Calculations on Sc(cyclo[CCHCHCHCH])(Me-amd)Cp adsorbed on Sc/Si-terminated ScSi(010) (axes c < a < b) (Me-amd: N,N'-dimethylacetamidinate) with rev-vdW-DF2 (remark: an adsorbate's ring lies on the surface, and has nearly left its metal) yield a longest C-N bond length within the adsorbate of 1.47 Å, a longest Sc-C bond length within the adsorbate of 2.63 Å and a longest C-C bond length within the adsorbate of 1.50 Å. Calculations on an interstitial O atom close to the interface of amorphous Al₂O₃ with single-layer MoS₂ (2.1 Å into the amorphous Al2O3 from interface 1, bonded to 1 Al + 1 O at charge +2, bonded to 2 Al + 1 H at charge -2) with r2SCAN+rVV10 (remark: one site in one model; the glass itself may hold the carrier; includes a wider rearrangement of the stack; not converged with the cell's size; an unsure charge correction; the same calculation in HSE06 missed its lab check) yield a transition level above valence band of monolayer MoS2 (+2/0) of 0.12 eV. Calculations on an O atom (neighbours Zn at 1.96 Å (which has 4 O), Zn at 1.99 Å (3 O), Zn at 2.05 Å (4 O), In at 2.08 Å (6 O); 2.52 Å from the defect) at an O vacancy with one H 2.1 Å away (charge -1; as H on metal; the missing O was bonded to 2 Ga and 1 Zn; the metals nearest to the vacant site are Ga at 1.4 Å, Ga at 1.4 Å, Zn at 2.1 Å, In at 3.1 Å and Zn at 3.1 Å) in amorphous In-Ga-Zn oxide (In:Ga:Zn = 1:1:2) with r2SCAN (remark: such values missed their lab check; a learned potential made the glass; metals trap two of the electrons, and in HSE06 such forms are almost never as stable as charge +1) yield a quadrupole coupling C_Q of ¹⁷O of -3.39 MHz and a field-gradient asymmetry η of 0.21. Calculations on a Si dangling bond (backed by three Si) near the interface of HfSiO4 on Si(001) (0.5 Å into the Si from interface 2, the lower (001) face of Si against HfSiO4, total charge 0, reaction: Si• + H2O → Si-OH + H) with HSE06 (remark: one path at one site in one model; the released atom ends up bonded, not free; an end point may not be fully relaxed; not checked against measurements) yield an energy of the final state relative to the neutral dangling bond alone and H2O in the gas of -0.19 eV.